Simulation summary

When the zircon-type HfSiO$_{4}$(110) surface (thickness t = 9.3 Å) is calculated with DFT-r2SCAN, the electron affinity χ is 3.14 eV.
When the InSb$_{2}$Se(010) surface (P$\bar{1}$, no. 2) (thickness t = 13.9 Å) is calculated with DFT-PBEsol (remark: doubtful: the cells may differ in a second way, such as a distortion that only some of them made, so their differences needn't come from the stated change), the electron affinity χ is 4.06 eV.
We ran HSE12s on the monoclinic wolframite ScNbO$_{4}$(110) surface (thickness t = 11.0 Å) and found that its electron affinity χ is 3.04 eV.
We ran DFT-HSE06 on the InSbSnS(11$\bar{2}$0) surface (R3m, no. 160) (thickness t = 7.1 Å) and found that its electron affinity χ is 3.85 eV.